Crystal & Space group & Case & Functional & Electron affinity [eV] \\
\hline
chalcopyrite AgInSe2 (110) surface & I-42d, No. 122 & film 8.6 angstroms in thickness & DFT-LDA & 4.85 \\
AlIn2P3 (010) surface & Cm, No. 8 & film 18.3 angstroms in thickness & DFT (PBEsol) & 4.32 \\
Pb2S3Se3Sn4 (110) surface & P2/m, No. 10 & film 7.2 angstroms in thickness & DFT-LDA & 4.66 \\
At2CLu2 & P-3m1, No. 164 & nanosheet, layer count 1 & rVV10 & 4.31 \\